Calculated properties

[LDA (VWN)] ZnIr2Mo (space group No. 65): density of states within about 0.4 eV of the Fermi level = 0.540 states/eV per atom
[r2SCAN meta-GGA] AlAgO2 (space group No. 194), +0.75% [1-100] uniaxial strain: energy relative to the unstrained cell = 0.483 meV/atom, uniaxial stress, positive in tension = 2.116 GPa
[r2SCAN meta-GGA] Ti2CaSrN4 (space group No. 99): formation energy = -1.65 eV per atom
[DFT (PBEsol)] HfCdN2 (space group No. 156): elastic Debye temperature = 352.8 K
[r²SCAN0] Zn3Cd4S6Se (space group No. 160), under 3 GPa: volume = 22.2 Å³ per atom
[r²SCAN+SOC] Co2Si (space group Fm-3m): net magnetic moment = 0.30 μB per atom
[r2SCAN meta-GGA] MgBaTe2 (space group No. 63) (remark: without LO-TO splitting): highest zone-center phonon frequency = 283 cm⁻¹
[SevenNet-0 (machine-learned potential)] AuTaTi (space group No. 129): shear modulus (Hill average) = 22.03 GPa, Young's modulus (Hill average) = 63.09 GPa, elastic constant C11 = 165.0 GPa, elastic constant C12 = 149.7 GPa, elastic constant C13 = 141.4 GPa, elastic constant C33 = 208.6 GPa